* quartz (SiO2) (space group P3_221), N–Cu defect pair (N(O)–Cu(i)), charge +2, C1 symmetry, local vibrational mode: the only one, in a phonon gap: r2SCAN meta-GGA share of the mode's kinetic energy (on the defect's N) 0.58, share of the mode's kinetic energy (on a nearby O, the higher in share of 2 such) 0.10, share of the mode's kinetic energy (on a Si 1.75 Å from the defect's N) 0.10, share of the mode's kinetic energy (on a Si 1.76 Å from the defect's N) 0.08, share of the mode's kinetic energy (on a nearby O, the lower in share of 2 such) 0.07, angle of the motion from the c axis (for the defect's N) 54 degrees
* Ni(CH3CH(CH3)NCHCHNC(CH3)CH3)/NiSi(111) (Ni/Si-terminated): rev-vdW-DF2 (remark: this method missed its lab check) formation energy (against Ni(s), CH4(g), NH3(g) and H2(g)) 5.37 eV
* gas-phase ion-pair formation e⁻ + SnMe(NMe2) → SnMe⁺ + NMe2⁻ + e⁻: PBE0-D3(BJ)//ωB97X-D3(BJ) (remark: not checked against measurements) thermochemical threshold energy at 0 K 8.99 eV
* indium zinc oxide (amorphous, 1 In per 3 Zn), O atom (bonded to 4 Zn at 1.94 to 2.28 Å), defect-free, quenched sample 4: HSE06 on r2SCAN geometries (remark: such values missed their lab check; a learned potential made the glass) quadrupole coupling C_Q of ¹⁷O 3.61 MHz
* interstitial hydrogen in amorphous indium gallium zinc oxide (In:Ga:Zn = 2:3:1), 174-atom sample no. 3, Fermi level at the conduction band minimum, against ½H2: DD-PBE0 (remark: a learned potential made the glass; not checked against measurements) formation energy at the most stable site (charge +1) -0.38 eV, formation energy at the most stable site (charge -1, counting only the hydride at -1) 0.11 eV, formation energy at the most stable site (charge -1, as a hydroxyl beside two trapped electrons) -0.48 eV
* amorphous Ga2O3, Ga atom (bonded to 6 O at 1.90 to 2.14 Å), defect-free, quenched sample 4: r2SCAN with semicore states (remark: such values missed their lab check; a learned potential made the glass) quadrupole coupling C_Q of ⁷¹Ga -16.4 MHz
* the gas-phase ion-pair formation e⁻ + YCl3(PH3) → YCl2(PH3)⁺ + Cl⁻ + e⁻: B2GP-PLYP-D3(BJ)//ωB97X-D3(BJ) (remark: not checked against measurements) thermochemical threshold energy at 0 K 7.80 eV
* elementary step CH2NH2* + * → CH2NH* + H* on Ru(10-15): RPBE//rev-vdW-DF2 activation barrier from the adsorbed reactant 1.16 eV
* gaseous Nb(iPr)F4: PBE0-D3(BJ) dipole moment 2.42 D, HOMO energy -8.11 eV, computed HOMO-LUMO gap 5.40 eV, zero-point energy 267.3 kJ/mol, standard entropy at 298 K 438 J/(mol K), harmonic wavenumber of the strongest infrared band 678 cm-1
* gaseous Fe(CO)4, name: tetracarbonyliron: PBE0-D3(BJ)//ωB97X-D3(BJ) (remark: not checked against measurements; the double hybrid and the other functionals disagree; a ground state's spin is unsure) vertical electron affinity 1.53 eV
* Al replacing Ga, plus added H, near the interface of an amorphous HfO2 layer on amorphous InGaZnO4, 1.0 Å into the amorphous InGaZnO4 from interface 1: r2SCAN meta-GGA (remark: one site in one model; this method missed its lab check) O-H bond length (charge state +1) 0.992 Å, harmonic O-H stretch wavenumber (charge state +1) 3210 cm-1, anharmonic O-H stretch wavenumber (charge state +1) 2857 cm-1, harmonic O-D stretch wavenumber (charge state +1) 2337 cm-1, anharmonic O-D stretch wavenumber (charge state +1) 2154 cm-1
* rutile SnO2 (space group P4_2/mnm), V_O, charge +2: HSE06 hybrid DFT (remark: a lower structure may have been missed; this charge state may not be the stable one) distance from the vacant site to Sn (the 3 nearest Sn) 2.29 Å, distance from the vacant site to O (the nearest O) 2.48 Å